Computed values

When CrCsP2Se7 (space group C2) (at 0.5 GPa) is calculated with GGA-PBE, the largest P–ligand distance in the first coordination shell is 2.325 Å and the ΔV/V is -4.774 %.

When AlGa2Sb3 (space group Pm) is calculated with PET-OMat-S (machine-learned potential), the atomic volume is 30.1 Å^3/atom.

We ran GW (G0W0@PBE) on SnSi5 (space group Imm2) (-1% biaxial strain in the (001) plane) and found that its calculated band gap E_g is 0.69 eV.

We ran PBE+U on HgMnFeO4 (space group Pc) and found that its atomic volume is 12.3 Å^3/atom.

We ran GGA-PBEsol on SnCs2As2 (space group Ibam) and found that its hole effective mass m_h* harmonically averaged over directions is 0.857 m₀.

When CoSbO4 (space group I-4m2) (+0.8% biaxial strain in the (100) plane) is calculated with GGA-PBE, the lattice parameter c is 9.415 Å, the ρ_calc is 5.594 g/cm3, the average distance from each atom to its closest neighbor is 1.947 Å, the shortest Co–neighbor distance in the first coordination shell is 1.900 Å, the largest Co–ligand distance in the first coordination shell is 2.006 Å and the ε_zz (z normal to the (100) plane) is -0.352 %.

We ran PET-OMAD-S (machine-learned potential) on berthierite (FeSb2S4) (-2.4% biaxial strain in the (001) plane) and found that its strain-induced change in total energy is 8.657 meV/atom and its half-trace of the in-plane stress tensor (compression negative) is -3.192 GPa.

We ran LAK on LaTe3 (space group Cmcm) (+2% uniaxial strain along [010]) and found that its average DOS within approximately ±0.2 eV of the Fermi level is 0.185 states/eV per atom.

When In2Te5 (space group I4/m) is calculated with HSE06@PBE, the calculated lowest direct band-gap energy E_dir is 1.652 eV.

When In2Pd8Se (space group P4/mmm) (+4.5% shear strain between [100] and [001]) is calculated with optB88-vdW, the average DOS within approximately ±0.4 eV of the Fermi level is 0.349 states/eV per atom.

When Ga2AlP3 (space group P3m1) is calculated with GFN1-xTB (tight binding), the elastic modulus C44 is 33.63 GPa, the isotropic Poisson ratio (VRH) is 0.270, the calculated Vickers hardness (empirical relation) is 5.684 GPa, the v_L (polycrystal) is 6.066 km/s, the polycrystalline transverse sound velocity is 3.406 km/s and the Debye temperature (elastic) is 402.0 K.

When ordered In0.5Ga0.5Te (space group I222) (-1.5% biaxial strain in the (001) plane) is calculated with GGA-PBE, the strain-induced change in total energy is 2.096 meV/atom and the half-trace of the in-plane stress tensor (compression negative) is -0.733 GPa.

When BaCo2CN (space group Fmmm) (+3% biaxial strain in the (001) plane, other dimensions held) is calculated with GGA-PBEsol, the average DOS within approximately ±0.2 eV of the Fermi level is 0.577 states/eV per atom, the strain-induced change in total energy is 39.95 meV/atom and the half-trace of the in-plane stress tensor (compression negative) is 11.97 GPa.

We ran PET-OMat-S+D3(BJ) (machine-learned potential) on Re2MoSe4 (space group P1) and found that its atomic volume is 20.6 Å^3/atom.

When HgLiO (space group C2/c) (at 2.5 GPa) is calculated with PBEsol+D3(BJ), the calculated lowest direct band-gap energy E_dir is 1.500 eV.

We ran GGA-PBEsol on ordered Cd0.2Hg0.8S (space group I-4m2) and found that its atomic volume is 25.3 Å^3/atom.